## BeB12C2 in No. 166, (10-14) slab, terminated by 3 B, with 3 B and C beneath, from the bulk band edges
HSE06 results
EA: 5.13 eV

## MnS2 in No. 12
HSE06 results
computed monolayer bandgap E_g: 0.97 eV

## wolframite-type ScNbO4 in P2/c, self-trapped hole
r²SCAN results
trapping energy: 0.57 eV
level energy relative to the VBM (E − E_VBM): 1.66 eV
lattice distortion energy: 1.09 eV
barrier height for site-to-site hopping: 0.11 eV

## Sc2ZrN3 in Immm, (011) surface, ending in Sc over N and Sc
r²SCAN results
E_vac − E_F: 3.40 eV